Relaxed structures from a DFT study of P on Te's site in Mg3CdTe4 (P-43m)

They can include metastable forms and reference structures, such as a clean host or a free molecule. Learned potentials proposed many of the starting structures, and made any amorphous part.

A periodic cell (Cd6Mg18PTe23, charge -1), relaxed in r2SCAN+rVV10:
48
Lattice="6.4584 -6.4584 6.4584 6.4584 -6.4584 -6.4584 6.4584 12.9167 0" pbc="T T T"
Cd 6.69 -6.24 -6.238
Te 11.245 -1.675 -4.853
Te 11.324 4.867 -4.864
P 8.125 -4.794 -4.792
Te 8.078 1.628 -4.837
Mg 9.514 -6.296 -3.403
Mg 6.626 -3.398 -3.407
Mg 12.883 -3.239 -3.231
Mg 9.677 -0.029 -3.239
Mg 6.442 3.211 -3.217
Mg 12.914 3.258 -3.241
Mg 9.725 6.459 -3.236
Te 8.124 -8.072 -1.673
Te 11.248 -4.855 -1.663
Te 4.856 -4.79 -1.67
Te 8.066 -1.666 -1.667
Te 11.278 1.631 -1.65
Te 1.603 -1.591 -1.593
Te 14.553 -1.643 -1.646
Te 4.785 1.655 -1.607
Te 8.097 4.825 -1.644
Mg 9.72 -9.673 -0.032
Cd 6.472 -6.451 -0.038
Cd 12.89 -6.492 -0.029
Mg 3.245 -3.207 -0.028
Mg 9.679 -3.237 -0.025
Mg 16.161 -3.214 0.017
Cd 6.425 -0.035 -0.026
Cd 12.928 0.007 -0.001
Mg 9.683 3.221 0.003
Cd 6.444 6.44 0.016
Mg 3.051 3.046 0.158
Te 8.094 -4.826 1.642
Te 11.281 -1.638 1.628
Te 8.075 1.616 1.627
Te 14.566 1.652 1.633
Te 11.286 4.83 1.623
Te 8.103 8.095 1.629
Te 11.307 -8.127 1.66
Te 4.784 -1.613 1.663
Mg 9.698 -6.484 3.241
Mg 6.433 -3.222 3.241
Mg 9.67 -0.02 3.24
Mg 12.934 3.256 3.245
Mg 9.713 6.479 3.247
Te 8.117 -1.678 4.848
Te 11.28 1.633 4.818
Te 4.875 -4.862 4.867

A periodic cell (Cd6Mg18PTe23, charge +1), relaxed in r2SCAN+rVV10:
48
Lattice="6.4584 -6.4584 6.4584 6.4584 -6.4584 -6.4584 6.4584 12.9167 0" pbc="T T T"
Te 11.233 4.806 -4.765
Te 8.108 1.554 -4.706
P 8.384 -4.151 -4.154
Mg 6.08 -3.489 -3.495
Mg 9.861 -0.12 -3.349
Mg 12.907 3.2 -3.202
Mg 9.602 6.484 -3.241
Mg 9.573 -6.149 -3.126
Te 8.392 -2.319 -2.308
Te 11.24 -11.165 -1.663
Te 8.033 -8.004 -1.694
Te 8.095 4.777 -1.694
Te 11.539 -4.918 -1.601
Te 14.644 -1.616 -1.58
Te 11.27 1.571 -1.638
Te 4.665 1.712 -1.574
Te 11.152 8.069 -1.576
Mg 9.816 -3.397 -0.098
Cd 6.579 6.531 -0.112
Mg 3.204 -3.153 0.034
Cd 12.913 -0.041 -0.002
Mg 9.706 3.23 -0.049
Mg 16.031 3.322 -0.038
Cd 12.87 6.456 0.002
Cd 13.035 -6.569 0.085
Mg 16.104 -3.313 0.07
Mg 3.171 3.288 0.314
Cd 6.068 0.383 0.379
Te 11.147 -8.023 1.611
Te 8.031 -4.746 1.571
Te 11.257 -1.699 1.582
Te 8.204 1.588 1.638
Te 14.521 1.653 1.59
Te 5.104 4.839 1.56
Te 11.245 4.832 1.635
Te 8.097 8.145 1.627
Te 4.671 -1.541 1.763
Mg 9.591 -6.362 3.206
Mg 12.863 -3.267 3.244
Mg 6.481 -3.129 3.221
Mg 12.883 3.213 3.191
Mg 9.667 6.499 3.206
Mg 9.736 -0.095 3.272
Mg 6.601 3.241 3.267
Te 8.075 -8.074 4.793
Te 11.269 1.642 4.821
Te 8.168 -1.713 4.896
Cd 12.488 6.138 6.107

A periodic cell (Cd6Mg18PTe23, charge +3), relaxed in r2SCAN+rVV10 with forces of up to 0.20 eV/Å left:
48
Lattice="6.4584 -6.4584 6.4584 6.4584 -6.4584 -6.4584 6.4584 12.9167 0" pbc="T T T"
Te 11.18 4.874 -4.682
Te 11.361 -1.797 -4.625
P 8.371 -4.339 -4.247
Mg 6.006 -3.749 -3.653
Mg 9.902 0.47 -3.602
Mg 9.61 -6.312 -3.133
Mg 12.879 3.297 -3.143
Mg 9.495 6.468 -3.109
Te 9.117 -2.352 -2.919
Te 11.246 -11.137 -1.626
Te 8.053 -8.02 -1.622
Te 11.589 -5.103 -1.614
Te 14.606 -1.505 -1.628
Te 4.721 1.594 -1.6
Te 11.261 1.649 -1.587
Te 7.924 4.78 -1.509
Te 11.158 8.06 -1.55
Cd 6.608 6.826 -0.188
Mg 10.064 -3.496 -0.048
Mg 3.164 -3.143 -0.004
Cd 12.937 0.018 0.027
Mg 9.69 3.279 0.024
Mg 16.036 3.301 0.033
Cd 12.881 6.454 0.021
Cd 13.042 -6.733 0.129
Mg 16.054 -3.118 0.059
Mg 3.095 3.051 0.136
Cd 6.071 0.317 0.431
Te 8.082 -4.697 1.483
Te 14.393 -4.721 1.594
Te 11.259 -1.632 1.574
Te 8.206 1.561 1.628
Te 11.188 -8.082 1.714
Te 4.687 -1.633 1.747
Te 14.499 1.662 1.676
Te 11.244 4.871 1.659
Te 8.046 8.209 1.689
Mg 9.532 -6.379 3.182
Mg 6.504 -3.181 3.209
Mg 12.835 3.234 3.222
Mg 9.698 6.566 3.196
Mg 12.776 -3.202 3.287
Mg 9.7 -0.105 3.28
Mg 6.743 3.078 3.422
Te 14.478 4.865 4.809
Te 8.19 -1.764 4.891
Te 11.133 1.703 4.853
Cd 12.433 6.136 6.133

A periodic cell (Cd6Mg18PTe23, atomic moments summing to 0.5 μB), relaxed in r2SCAN+rVV10 with forces of up to 0.15 eV/Å left:
48
Lattice="6.4584 -6.4584 6.4584 6.4584 -6.4584 -6.4584 6.4584 12.9167 0" pbc="T T T"
Cd 6.585 -6.35 -6.171
P 8.08 -4.805 -4.83
Te 11.285 -1.612 -4.789
Te 11.251 4.821 -4.831
Mg 9.599 -6.366 -3.497
Mg 6.528 -3.313 -3.485
Mg 9.654 0.021 -3.231
Mg 12.906 3.224 -3.247
Mg 9.657 6.472 -3.238
Te 8.104 -8.03 -1.741
Te 11.212 -4.853 -1.723
Te 4.867 -4.799 -1.729
Te 8.056 -1.692 -1.722
Te 14.534 -1.624 -1.622
Te 11.262 1.647 -1.631
Te 8.076 4.822 -1.633
Te 11.329 -11.302 -1.526
Te 1.597 -1.589 -1.536
Te 4.762 1.654 -1.542
Cd 6.465 -6.442 -0.057
Mg 9.653 -9.641 -0.042
Cd 12.855 -6.459 -0.047
Mg 9.657 -3.25 -0.045
Mg 3.267 -3.247 -0.04
Mg 16.106 -3.242 0.006
Cd 6.459 -0.046 -0.045
Cd 12.892 0.012 0.026
Mg 9.674 3.237 0.024
Cd 6.464 6.468 0.018
Mg 3.147 3.148 0.237
Te 11.224 -8.058 1.633
Te 8.082 -4.83 1.633
Te 14.475 -4.821 1.632
Te 4.851 -1.674 1.634
Te 11.243 -1.658 1.623
Te 8.082 1.594 1.632
Te 14.526 1.688 1.639
Te 11.291 4.858 1.623
Te 8.137 8.092 1.648
Mg 6.46 3.222 3.231
Mg 9.655 -6.443 3.288
Mg 6.469 -3.253 3.283
Mg 12.853 -3.235 3.268
Mg 9.671 -0.036 3.261
Mg 12.898 3.279 3.272
Mg 9.725 6.465 3.283
Te 11.268 1.632 4.837
Te 8.109 -1.688 4.912

A periodic cell (Cd6Mg18PTe23, charge +2, atomic moments summing to 0.5 μB), relaxed in r2SCAN+rVV10:
48
Lattice="6.4584 -6.4584 6.4584 6.4584 -6.4584 -6.4584 6.4584 12.9167 0" pbc="T T T"
Te 8.053 1.613 -4.729
Te 11.221 4.821 -4.743
P 8.499 -4.174 -4.137
Mg 6.082 -3.53 -3.552
Mg 9.866 0.03 -3.434
Mg 12.907 3.204 -3.22
Mg 9.585 6.501 -3.226
Mg 9.603 -6.272 -3.087
Te 8.605 -2.409 -2.397
Te 8.076 4.797 -1.675
Te 14.479 4.883 -1.664
Te 11.23 -11.166 -1.644
Te 11.538 -4.91 -1.625
Te 14.636 -1.593 -1.58
Te 11.271 1.581 -1.641
Te 4.66 1.712 -1.569
Te 11.201 8.078 -1.594
Mg 9.704 3.249 -0.061
Cd 6.561 6.541 -0.08
Mg 9.839 -3.484 0.011
Mg 3.194 -3.165 0.005
Cd 12.912 -0.032 0.001
Mg 16.027 3.301 -0.008
Cd 12.849 6.421 0.015
Cd 13.03 -6.551 0.074
Mg 16.104 -3.278 0.064
Mg 3.155 3.324 0.222
Cd 6.056 0.418 0.414
Te 11.183 -8.026 1.623
Te 8.012 -4.793 1.595
Te 11.232 -1.677 1.574
Te 8.212 1.601 1.631
Te 14.497 1.657 1.612
Te 5.077 4.827 1.582
Te 11.223 4.829 1.647
Te 8.099 8.15 1.621
Te 4.679 -1.561 1.733
Mg 9.59 -6.389 3.232
Mg 6.457 -3.155 3.217
Mg 12.856 3.212 3.203
Mg 9.662 6.514 3.206
Mg 12.832 -3.218 3.262
Mg 9.731 -0.069 3.278
Mg 6.643 3.246 3.266
Te 11.255 1.643 4.846
Te 14.517 4.832 4.795
Te 8.128 -1.69 4.864
Cd 12.459 6.111 6.094

A periodic cell (Cd6Mg18PTe23, charge +2, atomic moments summing to 0.5 μB), relaxed in r2SCAN+rVV10:
48
Lattice="6.4584 -6.4584 6.4584 6.4584 -6.4584 -6.4584 6.4584 12.9167 0" pbc="T T T"
Te 8.128 1.597 -4.795
Te 11.288 4.812 -4.845
Te 10.661 -2.331 -4.412
P 8.873 -4.055 -4.294
Mg 6.634 -3.122 -3.277
Mg 12.972 3.252 -3.275
Mg 9.742 6.529 -3.296
Mg 9.789 -6.253 -3.222
Mg 12.988 -3.466 -3.078
Mg 9.555 0.017 -3.077
Te 8.138 -7.996 -1.765
Te 4.943 -4.776 -1.751
Te 14.558 -1.654 -1.698
Te 4.849 1.561 -1.697
Te 11.351 1.606 -1.713
Te 8.186 4.778 -1.728
Te 11.367 -4.905 -1.396
Te 8.067 -1.613 -1.429
Cd 6.841 6.816 -0.473
Mg 3.03 3.035 -0.341
Cd 6.488 -6.448 -0.088
Mg 3.334 -3.24 -0.053
Mg 16.093 3.271 -0.073
Mg 16.104 -3.233 0.013
Cd 12.947 -0.024 -0.047
Mg 9.767 3.201 -0.041
Cd 12.985 -6.583 0.133
Mg 9.718 -3.253 0.099
Cd 6.394 0.021 0.097
Te 11.318 4.844 1.549
Te 11.29 -8.201 1.63
Te 8.064 -4.85 1.635
Te 11.334 -1.616 1.629
Te 8.126 1.648 1.596
Te 14.563 1.629 1.56
Te 8.135 8.108 1.58
Te 4.737 -1.578 1.656
Mg 9.705 -6.488 3.134
Mg 6.423 -3.209 3.133
Mg 12.915 3.218 3.11
Mg 9.69 6.412 3.137
Mg 12.916 -3.239 3.191
Mg 9.704 -0.023 3.162
Te 8.042 -1.614 4.738
Te 14.611 4.756 4.742
Te 11.231 8.132 4.736
Te 11.23 1.681 4.761
Cd 12.547 6.072 5.981

A periodic cell (Cd12Mg36PTe47, charge -1), relaxed in r2SCAN+rVV10:
96
Lattice="6.4584 12.9167 6.4584 6.4584 6.4584 -12.9167 -6.4584 12.9167 -6.4584" pbc="T T T"
Mg -0.009 16.179 -16.166
Te 1.656 17.764 -14.596
Mg 3.214 16.163 -12.952
Cd -0.003 19.37 -12.96
Mg 3.225 22.596 -12.959
Mg 3.273 9.67 -12.928
Cd 0.004 12.917 -12.919
Mg -3.225 16.146 -12.922
Te 4.86 11.249 -11.274
Te 1.645 14.555 -11.284
Te -1.629 17.746 -11.292
Te 4.819 17.743 -11.299
Te 1.633 21.006 -11.295
Te 4.822 24.185 -11.297
Mg 6.628 9.515 -9.869
Mg 3.269 6.448 -9.704
Mg -0.002 9.691 -9.687
Mg 3.255 12.887 -9.716
Mg -0.021 16.129 -9.678
Mg 6.459 16.149 -9.706
Mg 3.222 19.368 -9.697
Mg 6.464 22.599 -9.695
Mg 3.233 25.831 -9.703
Mg -3.238 12.91 -9.649
Te 4.853 8.117 -8.138
Te 1.636 11.288 -8.098
Te 8.072 11.251 -8.136
Te 4.827 14.547 -8.113
Te -1.669 14.579 -8.073
Te 1.63 17.738 -8.098
Te 8.091 17.739 -8.101
Te 4.817 21.008 -8.097
Te 1.633 24.197 -8.102
Te 8.1 24.186 -8.089
Te 4.828 27.468 -8.107
Cd 0.002 6.46 -6.459
Mg -3.244 9.723 -6.469
Mg 3.249 9.67 -6.493
Cd -0.033 12.915 -6.476
Cd 6.481 12.889 -6.503
Mg 3.229 16.133 -6.475
Mg 9.72 16.173 -6.454
Cd 6.467 19.378 -6.459
Mg 3.224 22.604 -6.452
Cd -0.027 19.354 -6.447
Mg -3.403 15.969 -6.296
Cd -6.221 13.148 -6.226
Te 8.1 14.546 -4.851
Te -1.663 17.711 -4.863
Te 11.326 17.781 -4.873
Te 1.643 8.099 -4.826
Te -1.669 11.312 -4.816
Te 4.831 11.277 -4.844
Te 1.632 14.548 -4.837
P -4.783 14.589 -4.791
Te 4.818 17.737 -4.833
Te 1.62 21.011 -4.821
Te 8.099 21.014 -4.821
Te 4.817 24.205 -4.822
Mg -3.401 13.081 -3.409
Mg -0.026 9.71 -3.258
Mg 3.23 12.908 -3.252
Mg -0.006 3.214 -3.189
Mg 3.212 6.432 -3.216
Mg 6.454 9.678 -3.24
Mg -0.032 16.143 -3.25
Mg 6.47 16.141 -3.245
Mg -3.227 19.344 -3.246
Mg 3.222 19.374 -3.229
Mg 0.012 22.634 -3.202
Te 1.633 11.283 -1.651
Te -1.662 14.527 -1.678
Te 4.826 14.546 -1.65
Te -1.646 21.008 -1.653
Te 1.659 4.786 -1.611
Te -1.631 8.093 -1.645
Te 4.816 8.092 -1.642
Te 1.628 17.724 -1.643
Te 8.097 17.745 -1.645
Te 4.815 21.013 -1.633
Te 1.592 24.243 -1.595
Cd 0.002 6.43 -0.018
Mg 3.222 9.691 -0.007
Cd -0.025 12.936 -0.039
Cd 6.464 12.922 0.004
Mg 3.231 16.14 -0.002
Cd -0.003 19.38 -0.012
Te 1.636 8.089 1.626
Te 4.823 11.281 1.628
Te 1.638 14.535 1.629
Te 8.1 14.556 1.64
Te 4.833 17.728 1.636
Te 1.638 21.008 1.634
Mg 3.234 19.367 3.227
Mg 3.257 12.93 3.251
Te 4.868 14.501 4.862

A periodic cell (Cd12Mg36PTe47, charge +1), relaxed in r2SCAN+rVV10:
96
Lattice="6.4584 12.9167 6.4584 6.4584 6.4584 -12.9167 -6.4584 12.9167 -6.4584" pbc="T T T"
P 1.934 21.697 -17.043
Mg 0.083 16.121 -16.115
Mg 3.174 19.704 -16.049
Te 1.922 23.542 -15.199
Te 1.667 17.817 -14.585
Te 4.791 14.563 -14.535
Mg 3.397 22.453 -13.015
Cd 0.009 12.949 -12.912
Mg 3.203 16.183 -12.918
Cd -0.008 19.334 -12.906
Te 4.708 11.327 -11.363
Te 1.699 20.988 -11.363
Te 4.833 24.174 -11.367
Te 1.577 14.616 -11.261
Te -1.672 17.746 -11.267
Te 4.895 17.692 -11.295
Mg 6.078 9.425 -9.948
Mg 3.294 19.363 -9.754
Mg 0.011 9.687 -9.676
Mg 3.119 12.896 -9.714
Mg 6.565 16.119 -9.734
Mg 0.117 22.558 -9.707
Mg 6.46 22.579 -9.744
Mg 3.296 25.773 -9.693
Mg -3.188 12.967 -9.645
Mg -0.1 16.143 -9.615
Te 4.845 14.521 -8.213
Te 1.704 17.713 -8.185
Te 4.701 7.996 -8.06
Te 8.153 17.717 -8.098
Te 4.848 20.998 -8.124
Te 1.694 24.177 -8.095
Te 8.037 24.206 -8.129
Te 4.83 27.478 -8.118
Te 1.564 11.318 -8.05
Te -1.768 14.638 -7.936
Cd 12.59 19.002 -6.767
Cd 0.188 19.438 -6.559
Mg 3.122 9.648 -6.479
Mg 3.258 16.128 -6.529
Mg 9.71 16.079 -6.493
Cd 6.462 19.339 -6.504
Mg 3.327 22.634 -6.455
Mg 9.585 22.61 -6.484
Mg 3.234 29.05 -6.457
Cd -0.004 6.446 -6.418
Mg -3.168 9.693 -6.379
Cd -0.091 12.959 -6.409
Cd 6.148 13.119 -6.251
Mg -3.273 16.241 -6.104
Te 4.853 11.146 -4.856
Te 1.751 14.484 -4.87
Te 8.136 14.471 -4.856
Te 4.862 17.684 -4.866
Te -1.323 17.778 -4.873
Te 1.58 8.105 -4.763
Te 11.253 17.67 -4.76
Te 1.768 21.011 -4.833
Te 8.063 20.983 -4.835
Te 4.858 24.243 -4.786
Te -1.755 11.423 -4.725
Mg -3.052 19.276 -3.363
Mg 0.061 22.518 -3.261
Mg 0.103 3.244 -3.196
Mg -3.212 6.433 -3.215
Mg 3.215 6.465 -3.193
Mg -0.089 9.745 -3.22
Mg 3.26 12.813 -3.237
Mg 0.2 16.123 -3.241
Mg 6.461 16.083 -3.246
Mg 9.578 19.318 -3.218
Mg 3.331 19.355 -3.231
Te 4.905 8.08 -1.675
Te 4.849 14.47 -1.66
Te -1.604 20.942 -1.652
Te 1.707 11.172 -1.637
Te -1.335 14.487 -1.603
Te 1.775 17.728 -1.607
Te 8.035 17.678 -1.616
Te 4.853 21.024 -1.6
Te 1.695 24.148 -1.641
Te 1.701 4.798 -1.539
Cd 0.007 6.468 -0.036
Mg 3.315 9.617 0.01
Cd 6.504 12.884 -0.005
Mg 3.323 16.094 0.019
Cd 0.084 19.335 -0.028
Cd 0.173 12.809 0.058
Te 1.712 8.011 1.63
Te 4.889 11.241 1.647
Te 8.115 14.528 1.64
Te 1.667 20.987 1.639
Te 1.722 14.531 1.669
Te 4.868 17.704 1.689
Mg 3.3 12.889 3.228
Te 4.844 14.599 4.844

A periodic cell (Cd12Mg36PTe47, atomic moments summing to 0.5 μB), relaxed in r2SCAN+rVV10:
96
Lattice="6.4584 12.9167 6.4584 6.4584 6.4584 -12.9167 -6.4584 12.9167 -6.4584" pbc="T T T"
Cd 0.124 19.532 -19.1
Mg 3.231 25.831 -16.137
Te 1.648 17.779 -14.627
Te 4.82 27.47 -14.549
Mg 3.213 16.18 -12.962
Cd 0.007 19.374 -12.971
Mg 3.22 22.585 -12.972
Cd -0.011 12.922 -12.91
Cd 6.454 25.827 -12.915
Te 4.822 11.285 -11.316
Te 1.615 14.583 -11.286
Te -1.623 17.748 -11.3
Te 4.812 17.75 -11.304
Te 1.631 21.003 -11.306
Te 8.096 20.997 -11.277
Te 4.808 24.173 -11.31
Mg 6.578 9.597 -9.948
Mg -0.005 9.688 -9.683
Mg 3.235 12.927 -9.717
Mg -0.033 16.154 -9.654
Mg 6.456 16.162 -9.714
Mg 3.217 19.375 -9.7
Mg 9.712 19.389 -9.654
Mg 0.01 22.591 -9.697
Mg 6.444 22.593 -9.702
Mg 3.227 25.814 -9.709
Mg 9.686 25.82 -9.684
Mg 6.452 29.059 -9.693
Mg -3.243 12.927 -9.626
Te 4.896 8.107 -8.196
Te 8.068 11.22 -8.179
Te 1.652 11.284 -8.107
Te 4.828 14.558 -8.118
Te 1.63 17.749 -8.081
Te 8.082 17.746 -8.101
Te 4.804 21.013 -8.092
Te 1.634 24.195 -8.094
Te 8.066 24.195 -8.099
Te 4.81 27.457 -8.105
Te -1.685 14.584 -8.012
Te 11.325 20.965 -8.028
Mg 3.273 9.661 -6.509
Cd 0.007 12.913 -6.47
Cd 6.461 12.878 -6.52
Mg 3.236 16.142 -6.463
Mg 9.679 16.15 -6.473
Cd 6.455 19.385 -6.462
Mg 9.686 22.598 -6.489
Mg 3.229 29.055 -6.454
Cd 0.002 6.442 -6.438
Cd -0.003 19.39 -6.44
Mg 3.225 22.612 -6.441
Mg -3.339 16.073 -6.242
Te 8.088 14.518 -4.863
Te 1.673 8.073 -4.832
Te -1.624 11.272 -4.832
Te 4.839 11.261 -4.848
P -4.783 14.523 -4.814
Te 1.649 14.544 -4.829
Te -1.622 17.737 -4.804
Te 4.829 17.737 -4.829
Te 11.282 17.735 -4.839
Te 1.631 21.028 -4.786
Te 8.089 21.017 -4.826
Te 4.808 24.217 -4.794
Mg -3.308 13.021 -3.427
Mg 0.009 3.207 -3.163
Mg 3.24 6.428 -3.199
Mg 0.022 9.689 -3.242
Mg 3.248 12.904 -3.243
Mg 0.013 16.136 -3.213
Mg 6.466 16.126 -3.248
Mg 3.229 19.361 -3.223
Mg 9.688 19.369 -3.237
Mg 0.004 22.646 -3.176
Te -1.635 8.102 -1.653
Te -1.658 14.523 -1.689
Te 1.669 4.783 -1.574
Te 4.827 8.1 -1.629
Te 1.65 11.281 -1.636
Te 4.832 14.546 -1.638
Te 1.647 17.726 -1.616
Te 8.091 17.729 -1.639
Te 4.829 20.994 -1.629
Te 1.601 24.259 -1.542
Cd 0.007 6.472 -0.025
Mg 3.241 9.7 0.016
Cd -0.011 12.932 -0.032
Cd 6.474 12.926 0.011
Mg 3.246 16.135 0.021
Mg 3.228 22.599 -0.005
Te 1.643 8.096 1.634
Te 4.836 11.295 1.649
Te 1.636 20.998 1.636
Te 8.102 14.555 1.658
Te 4.844 17.716 1.669

A periodic cell (Cd12Mg36PTe47, charge +3), relaxed in r2SCAN+rVV10:
96
Lattice="6.4584 12.9167 6.4584 6.4584 6.4584 -12.9167 -6.4584 12.9167 -6.4584" pbc="T T T"
P 1.888 21.361 -17.263
Mg 3.202 19.428 -16.146
Te 2.51 23.351 -15.866
Te 4.778 14.541 -14.587
Te 1.653 17.708 -14.604
Te 4.885 27.487 -14.484
Mg 3.52 22.304 -13.054
Cd -0.001 19.29 -12.995
Mg 3.205 16.114 -12.924
Te 1.644 21.021 -11.458
Te 4.756 11.297 -11.372
Te 4.776 24.136 -11.425
Te 1.592 14.541 -11.282
Te -1.648 17.718 -11.339
Te 4.81 17.674 -11.265
Mg 5.988 9.121 -10.314
Mg 3.214 19.388 -9.791
Mg 0.069 22.581 -9.762
Mg 6.396 22.559 -9.754
Mg -3.194 12.95 -9.712
Mg 3.145 12.861 -9.712
Mg -0.095 16.104 -9.714
Mg 6.504 16.176 -9.678
Mg 3.252 25.703 -9.687
Mg 6.49 28.982 -9.679
Te 4.816 14.528 -8.2
Te 1.624 17.695 -8.174
Te 7.997 24.186 -8.171
Te 4.793 8.063 -8.108
Te 1.575 11.265 -8.103
Te 8.141 17.748 -8.098
Te 4.776 20.978 -8.13
Te 11.306 21.079 -8.062
Te 1.642 24.115 -8.087
Te 4.799 27.416 -8.144
Te -1.695 14.57 -8.014
Cd 12.595 19.016 -6.775
Cd 0.37 19.719 -6.792
Mg 3.15 9.658 -6.516
Mg 3.259 16.155 -6.527
Cd 6.451 19.378 -6.511
Mg 9.553 22.638 -6.513
Cd 6.438 25.824 -6.477
Mg 3.228 29.015 -6.499
Cd -0.009 6.45 -6.42
Cd -0.048 12.883 -6.449
Mg -3.4 15.988 -6.36
Mg 9.677 16.168 -6.438
Mg 3.271 22.586 -6.432
Cd 6.075 13.297 -6.099
Te 4.805 11.187 -4.861
Te 1.706 14.506 -4.922
Te 4.88 17.679 -4.886
Te 8.074 20.992 -4.851
Te 1.636 8.082 -4.806
Te -1.694 11.291 -4.823
Te 8.165 14.526 -4.787
Te 4.828 24.194 -4.815
Te 11.272 17.73 -4.735
Te 1.69 20.97 -4.735
Te -1.681 17.553 -4.505
Mg 3.228 6.399 -3.274
Mg -0.047 9.675 -3.256
Mg 3.235 12.872 -3.252
Mg 0.078 3.224 -3.247
Mg 6.474 16.126 -3.207
Mg 3.341 19.276 -3.228
Mg 9.58 19.361 -3.191
Mg 0.046 22.625 -3.212
Mg 6.443 22.573 -3.246
Mg 0.257 15.921 -3.067
Te 4.826 8.084 -1.706
Te 1.685 11.198 -1.699
Te 4.84 14.49 -1.667
Te 1.699 4.778 -1.594
Te -1.361 14.233 -1.637
Te 1.747 17.692 -1.607
Te 8.059 17.713 -1.604
Te 4.84 20.978 -1.641
Te 1.72 24.19 -1.629
Cd -0.045 6.408 -0.132
Mg 3.294 9.727 -0.046
Cd 6.487 12.887 -0.028
Mg 3.317 16.078 0.036
Cd 0.083 19.284 -0.006
Mg 3.266 22.535 0.02
Cd 0.193 12.693 0.141
Te 1.552 8.156 1.476
Te 4.864 11.264 1.649
Te 8.105 14.52 1.611
Te 1.635 20.967 1.611
Te 1.677 14.527 1.663
Te 4.853 17.706 1.672
Mg 3.529 6.992 2.842
Mg 3.282 12.928 3.236
Mg 3.211 19.329 3.213

A periodic cell (Cd12Mg36PTe47, charge +2, atomic moments summing to 0.6 μB), relaxed in r2SCAN+rVV10 with forces of up to 0.11 eV/Å left:
96
Lattice="6.4584 12.9167 6.4584 6.4584 6.4584 -12.9167 -6.4584 12.9167 -6.4584" pbc="T T T"
P 2.022 21.724 -17.028
Mg 0.093 16.15 -16.124
Mg 3.223 19.66 -16.061
Te 1.996 23.536 -15.205
Te 4.791 14.578 -14.564
Te 1.676 17.831 -14.581
Mg 3.408 22.415 -13
Cd 0.012 12.946 -12.938
Mg -3.206 16.14 -12.931
Mg 3.22 16.19 -12.923
Cd -0.01 19.363 -12.915
Te 4.726 11.343 -11.388
Te 4.826 24.17 -11.381
Te 1.589 14.606 -11.283
Te 4.914 17.683 -11.294
Te -1.657 17.752 -11.279
Te 1.697 20.981 -11.349
Mg 6.116 9.459 -9.992
Mg 3.311 19.353 -9.762
Mg 6.452 22.583 -9.758
Mg 0.001 9.695 -9.686
Mg 3.147 12.915 -9.719
Mg -3.179 12.974 -9.676
Mg 6.588 16.132 -9.709
Mg 0.128 22.576 -9.702
Mg 3.307 25.777 -9.699
Mg -0.081 16.146 -9.642
Te 4.856 14.535 -8.197
Te 1.721 17.703 -8.196
Te 8.039 24.206 -8.156
Te 4.749 8.029 -8.093
Te 1.595 11.309 -8.08
Te 8.167 17.746 -8.093
Te 4.852 20.993 -8.129
Te 1.701 24.192 -8.096
Te 4.848 27.489 -8.133
Te -1.739 14.62 -7.953
Cd 0.204 19.427 -6.585
Mg 3.161 9.673 -6.49
Mg 3.271 16.136 -6.516
Mg 9.727 16.096 -6.507
Cd 6.476 19.365 -6.496
Mg 3.317 22.622 -6.473
Mg 9.584 22.625 -6.504
Cd 0.011 6.464 -6.44
Mg -3.173 9.691 -6.4
Cd -0.029 12.95 -6.435
Cd 6.131 13.196 -6.173
Mg -3.266 16.257 -6.204
Te 1.745 14.498 -4.86
Te 4.881 17.693 -4.864
Te -1.326 17.768 -4.9
Te 1.604 8.116 -4.789
Te 4.859 11.167 -4.84
Te -1.725 11.412 -4.763
Te 8.164 14.508 -4.837
Te 11.268 17.694 -4.776
Te 1.754 21.012 -4.839
Te 8.072 21.009 -4.836
Te 4.859 24.237 -4.811
Mg -3.047 19.303 -3.405
Mg 3.323 19.353 -3.25
Mg 0.063 22.538 -3.254
Mg 0.106 3.26 -3.227
Mg 3.232 6.482 -3.207
Mg -0.063 9.751 -3.235
Mg 3.274 12.844 -3.23
Mg 0.182 16.131 -3.231
Mg 6.489 16.112 -3.235
Mg 9.599 19.342 -3.234
Te 4.92 8.083 -1.679
Te 4.869 14.494 -1.661
Te -1.609 20.943 -1.669
Te 1.705 24.17 -1.65
Te 1.685 4.829 -1.566
Te 1.737 11.17 -1.649
Te -1.318 14.461 -1.595
Te 1.758 17.742 -1.616
Te 8.071 17.709 -1.62
Te 4.846 21.022 -1.616
Cd -0.001 6.504 -0.051
Mg 3.336 9.623 0.008
Cd 6.505 12.893 -0.002
Mg 3.325 16.115 0
Cd 0.069 19.354 -0.027
Cd 0.21 12.792 0.069
Te 1.708 8.027 1.617
Te 4.893 11.253 1.649
Te 8.128 14.543 1.624
Te 1.663 21 1.629
Te 1.732 14.549 1.659
Te 4.873 17.721 1.662
Mg 3.306 12.913 3.221
Mg 3.249 19.357 3.221
Te 4.854 14.627 4.83
Cd 6.133 12.566 6.125

A periodic cell (Cd6Mg18PTe23, charge +1), relaxed in r2SCAN+rVV10:
48
Lattice="6.4584 -6.4584 6.4584 6.4584 -6.4584 -6.4584 6.4584 12.9167 0" pbc="T T T"
Te 11.26 -1.649 -4.834
P 7.351 -5.566 -4.453
Te 11.973 5.514 -4.466
Mg 9.387 -6.513 -3.235
Mg 6.412 -3.525 -3.24
Mg 9.651 -0.025 -3.232
Mg 13.034 3.319 -3.04
Mg 9.779 6.588 -3.043
Te 11.158 -4.877 -1.723
Te 8.055 -1.749 -1.748
Te 14.462 -1.601 -1.721
Te 4.889 1.582 -1.722
Te 11.258 1.649 -1.684
Te 8.124 4.829 -1.648
Te 8.182 -8.15 -1.361
Te 4.775 -4.727 -1.366
Mg 15.84 -3.524 -0.39
Mg 3.509 3.505 -0.389
Cd 6.491 -0.092 -0.067
Cd 12.816 -6.437 -0.039
Mg 9.667 -3.242 -0.046
Cd 12.887 0.04 -0.007
Mg 9.676 3.206 -0.01
Cd 6.51 6.442 0.032
Mg 9.798 -9.781 0.131
Cd 6.457 -6.457 0.09
Mg 3.143 -3.118 0.133
Te 14.53 -4.834 1.61
Te 11.273 -1.648 1.581
Te 8.065 1.601 1.582
Te 11.252 4.779 1.639
Te 11.411 -8.163 1.674
Te 8.114 -4.787 1.663
Te 4.748 -1.486 1.657
Te 14.59 1.546 1.674
Te 8.022 8.135 1.696
Mg 9.742 -6.495 3.12
Mg 6.397 -3.16 3.116
Mg 9.689 -0.006 3.15
Mg 12.938 -3.174 3.184
Mg 6.4 3.143 3.188
Mg 12.939 3.216 3.165
Mg 9.679 6.451 3.167
Te 8.158 -8.118 4.713
Te 4.795 -4.767 4.704
Te 8.024 -1.582 4.76
Te 11.345 1.574 4.776
Cd 6.851 -6.062 6.044
